r2SCAN+rVV10 gives Ru substituting for Ge (6-fold site) in Ge3N4 (I41/amd) (1 in 12) a total magnetization of the cell of 2 μB and a maximum local spin moment of 1.276 μB.